Simulation summary

Mg2Al2Te2Se3 [P-3m1], at 600 K by r²SCAN+rVV10 → median free path (heat carriers) 12 nm, median speed (heat carriers) 2.0 km/s, median lifetime (heat carriers) 5.4 ps
lanthanum monosilicate (La2SiO5) [C2/c] by r²SCAN → computed least direct gap 5.13 eV